compound; space group; case; functional; energy relative to the Cm ordering [meV/atom]
Ag2HgSnS3Se; Pc, monoclinic; -; DFT-PBEsol; 63.18
InAl4AsPSb3; P1, triclinic; P1-type order, 60% pairs of dissimilar atoms; PET-OMAD-S+D3(BJ) (machine-learned potential); 0.184